DFT results

Compound  Functional  Remark  W–V pair migration energy along [1-100] (Ru sites) [eV]  W–V pair migration energy along [11-2-3] (Ru sites) [eV]
W diffusion along the (11-22)[1-100] symmetric tilt grain boundary in hcp Ru  r2SCAN meta-GGA  this method missed its lab check  2.01  1.41